Calculated properties

1. α-Al<sub>2</sub>O<sub>3</sub> [R-3c], Co in an interstitial position, charge +1, spin 1, about S6 symmetry, nucleus: O with 4 Al at 1.88 to 2.03 Å and 1 Co at 2.05 Å, 2.05 Å from the atom with the most spin, mean of 6 alike: PBEsol on HSE06 geometries isotropic ¹⁷O hyperfine coupling a -20.5 MHz, axial ¹⁷O hyperfine coupling b (A∥ = a + 2b) -4.70 MHz, quadrupole coupling eQVzz/h of ¹⁷O 1.68 MHz, net spin on the atom (in its Voronoi cell) 0.042 electrons
2. O vacancy in the interface region of SiO<sub>2</sub> on relaxed Si<sub>0.5</sub>Ge<sub>0.5</sub>(001), 0.1 Å into the Si0.5Ge0.5 from interface 1, total charge 0, reaction: Si-Si + H2 → Si-H + H-Si: r²SCAN (remark: one path at one site in one model; not checked against measurements) reverse barrier 1.73 eV
3. a Si vacancy near the interface of HfSiO4 on Si(001), 8.6 Å into the Si from interface 1, the upper (001) face of Si against HfSiO4, at a site bonded to 4 Si: HSE06 (remark: one site in one model; this method missed its lab check) transition level above valence band of Si (+1/0) 0.11 eV, transition level below conduction band of Si (+1/0) 1.01 eV, transition level above valence band of amorphous HfSiO4 (+1/0) 2.96 eV, transition level below conduction band of amorphous HfSiO4 (+1/0) 2.94 eV
4. aminated m-HfO<sub>2</sub>(001) surface with bridging NH<sub>2</sub> and bridging OH coverages of 3.8 and 3.8 nm⁻², respectively, O atom (in C6O6W; bonded to C, and to Hf of the surface) of reacted W(CO)6 (turned into C6H2NO6W (with NH2 from the slab, on Hf)), surface coverage 0.95 nm⁻²: r2SCAN on r2SCAN+rVV10 geometries (remark: the surface is metastable, as it has a lower form; other products may be lower) Bader charge of O (ground state) -1.22 e, Bader charge of O (with the core hole, counting its charge) -0.76 e, adsorbate's gain of Bader electrons with the core hole (which overstates the charge transfer) 0.14
5. α-PdCl<sub>2</sub> (110), reaction Pd* + CH3CN(g) → Pd(CH3CN)* at a top Pd atom (originally bonded to 4 Cl), 1.55 nm² supercell: RPBE//r2SCAN+rVV10 (remark: not checked against measurements; a state may be metastable) reaction energy of the ligand's uptake 0.01 eV
6. the reaction HCOOH* → CHOH* + O* on Mo(110) precovered with 10.7 CO per nm², 1.12 nm² cell: harmonic transition-state theory on r2SCAN+rVV10//rev-vdW-DF2 (remark: the same calculation in rev-vdW-DF2 missed its lab check on clean surfaces' barriers; any barrier to entering the layer is left out) log10 of the reaction probability per collision from the gas (300 °C, if the layer doesn't block it) -3.1
7. AlCl3 on the Al-terminated (100) surface of RuAl precovered with 16.7 O/nm², lateral cell area: 1.07 nm²: r2SCAN+rVV10//rev-vdW-DF2 (remark: the same calculation in rev-vdW-DF2 missed its lab check on clean surfaces; the surface itself rearranges; the layer rearranges into a lower form than its reference; it may split as it lands; the layer has a lower arrangement that the search missed) adsorption energy (negative if bound) -3.42 eV
8. clean (10-10) surface of AlN, C atom (bonded to 2 H, N and C; C-N 1.45 Å, C-C 1.53 Å; one of 3 alike) of intact adsorbed Hf(NEtMe)4, surface coverage 0.59 nm⁻²: r2SCAN+rVV10 (remark: partly dissociated, with a bond stretched by over 18%; at best metastable, as a reacted form is lower) shortest bond length C-H 1.09 Å, longest bond length C-H 1.10 Å, height above the adsorbate-free surface's top heavy atom 5.1 Å
9. amorphous GaZnO_x (Ga/Zn = 1/1), O atom (bonded to 2 Ga and 1 Zn; 2.73 Å from the defect) at an O vacancy (charge 0; the missing O was bonded to 2 Ga and 1 Zn; nearest metals Ga at 1.4 Å, Zn at 1.9 Å, Ga at 2.0 Å, Ga at 3.3 Å and Ga at 3.4 Å): HSE06 on r2SCAN geometries (remark: such values missed their lab check; a learned potential made the glass) quadrupole coupling C_Q of ¹⁷O 4.37 MHz
10. Co at the Σ9 (221)[1-10] symmetric tilt grain boundary in fcc Ir, substituting for Ir 3.7 Å from the boundary plane, one solute atom per 0.89 nm²: r²SCAN (remark: this method missed its lab check) segregation energy from a substitutional site in bulk Ir (negative if bound) -0.11 eV
11. V_O–2H complex near the interface of a-SiO<sub>2</sub> on a-InGaZnO<sub>4</sub>, distance from interface 2 into the amorphous InGaZnO<sub>4</sub>: 3.1 Å: HISS (remark: one site in one model; a lower structure may be missing; the passivant doesn't stay bonded at the defect; an unsure charge correction; not checked against measurements) passivation reaction energy (negative if exothermic) exchanging atoms with H2 molecules (Fermi level at mid-gap of amorphous InGaZnO4) -3.26 eV
12. NbSi<sub>2</sub> [P6<sub>2</sub>22], Cd dissolved, chemical potentials bounded by the elemental phases or spontaneous vacancy formation, competing compounds not considered: PBEsol on r2SCAN geometries (remark: the same calculation in r2SCAN missed its lab check) equilibrium activation energy of diffusion by Si vacancies, from its most stable site (Nb-rich) 2.52 eV, equilibrium activation energy of diffusion by Si vacancies, from its most stable site (Si-rich) 3.51 eV
13. polar o-Hf<sub>0.5</sub>Zr<sub>0.5</sub>O<sub>2</sub> with 12.5% of the cations replaced by Ga and 3.12% of the O sites left vacant as compensation, 0% biaxially strained (111) film, disorder represented by a single Hf<sub>14</sub>Zr<sub>14</sub>Ga<sub>4</sub>O<sub>62</sub> SQS, concerted polarization flip via Pbcm as the oxygens pass between cations from one side of their plane to the other: r2SCAN+rVV10 (remark: includes an atom's hop to another site) volume per cation site (at the transition state) 32.61 Å³, computed band gap (at the transition state) 4.05 eV
14. hexagonal GeO<sub>2</sub>, missing O atom next to an Al-for-Ge substitution, most stable configuration of each charge state: HSE06 (remark: the pair may not be bound; not checked against measurements) change in formation energy at a hydrostatic volume change of -1.5% (charge -1, Fermi level at the valence band top) -5 meV, change in formation energy at a hydrostatic volume change of +1.5% (charge -1, Fermi level at the valence band top) 2 meV, change in formation energy at -2% biaxial strain in the (001) plane (charge -1, Fermi level at the valence band top) 3 meV, change in formation energy at +2% biaxial strain in the (001) plane (charge -1, Fermi level at the valence band top) -39 meV, change in formation energy at -1% strain under uniaxial stress along [100] in the most favourable orientation (charge -1, Fermi level at the valence band top) -5 meV, change in formation energy at +1% strain under uniaxial stress along [100] in the most favourable orientation (charge -1, Fermi level at the valence band top) -19 meV
15. CH<sub>3</sub>I* → CH<sub>3</sub>* + I* over the clean Al-terminated D023-ZrAl<sub>3</sub>(110) surface: r2SCAN+rVV10//rev-vdW-DF2 (remark: the same calculation in rev-vdW-DF2 missed its lab check) activation barrier from the adsorbed reactant 0.53 eV, energy of the transition state relative to the gas-phase reactant 0.01 eV
16. aqueous reaction Zn(OH)(H<sub>2</sub>O)<sub>2</sub>-OGa(OH)<sub>2</sub>(H<sub>2</sub>O) + HF (Zn-O scission, cluster model of In, Ga, Zn or Sn oxide, e.g. IGZO, ITO), explicit solvation by 3 further H2O, 1 mol dm⁻³ etchant, mechanism in which the metal first coordinates the new ligand: ωB97M-V/C-PCM//B3LYP-D4 (remark: this method missed its lab check; the metal has fewer neighbors than in many solids, so may react far more easily than its film; the metal may hold too few waters; ωB97M-V's barriers on metals are below measured ones; forms with a further bridge, which can be much lower, were left out) Gibbs energy barrier at 25 °C (largest rise from the reactants or any minimum reached first) 35.1 kJ/mol, log10 of the Eyring rate per bond in s⁻¹ (25 °C, 1 mol/L of etchant) 6.6
17. InAl<sub>3</sub>P<sub>4</sub> [P-43m], Bi-for-P substitution, ordered alloy: r2SCAN with HSE06 band edges (remark: such peaks were too low in GaN) emission peak if radiative (electron capture at charge +1) 1.76 eV
18. a 4-atom Cu cluster on TiN(111), with a full layer of NH in the places of the next N, unreacted with the surface: r2SCAN+rVV10 (remark: this method missed its lab check; rests on an intact structure that is metastable against reacting with the surface; an idealized termination) energy of the heaped or upright form less the flat-lying form -1.43 eV
19. lone N<sub>2</sub> molecule on free-standing monolayer h-BN with a 10-atom double-hexagon pore, one H bonded to each of its 8 edge atoms, after relaxation the defect differs on its two sides, one called upper: RPBE-D3(0) on r2SCAN+rVV10 geometries (remark: r2SCAN+rVV10 missed its lab check on the few such cases measured) adsorption energy (in its physisorption well on the upper side on the way in, negative if bound) -0.126 eV
20. GaEt3 adsorbed on 4H-SiC(0001), with one H on each top Si atom, associative (non-dissociative) adsorption at 1.02 nm⁻²: r2SCAN+rVV10 shortest nonbonded distance from adsorbate Ga to surface H 2.64 Å
21. α-cristobalite SiO<sub>2</sub>(101) with OSiMe3 and OH coverages of 2.4 and 2.4 nm⁻², Hf atom (in a molecule with no bond to the surface; bonded to 4 N) of intact adsorbed Hf(NEt2)4, surface coverage 0.61 nm⁻²: HSE06 ΔSCF on r2SCAN+rVV10 geometries (remark: its lab check passed, but had no case like this; one of several forms of this termination; its calibration, in a metal, may not carry over; less sure for a transition metal in a compound) core-level Hf 4f7/2 binding energy (from the vacuum level of the adsorbate-free surface, calibrated to one measured line) 19.44 eV
22. the reaction RhCp(CO)2* → RhCp(CO)* + CO* on Rh(211): harmonic transition-state theory on rev-vdW-DF2 (remark: this method missed its lab check on barriers; an adsorbate's ring lies on the surface, and has nearly left its metal; the path may not begin at the reactant's pose; it probably has a faster way to split) log10 of the backward rate constant in s⁻¹ (300 °C, per site at unit coverages) 9.1
23. gaseous VOBr2, name: dibromooxovanadium: binary-encounter-Bethe (BEB) theory on G0W0 levels//ωB97X-D3(BJ) (remark: not checked against measurements) peak total electron-impact ionization cross section 12.8 Å², electron energy at the peak of the ionization cross section 71 eV
24. dissociation of adsorbed cyclo[CH(SiI<sub>2</sub>)CHCHCHCH] into adsorbed cyclo[CH(SiI)CHCHCHCH] and adsorbed I on the Si-terminated (021) surface of C49-TiSi<sub>2</sub> (cell axes ordered a < c < b): optB88-vdW//rev-vdW-DF2 (remark: not checked against measurements) reaction energy (each species adsorbed separately) -1.03 eV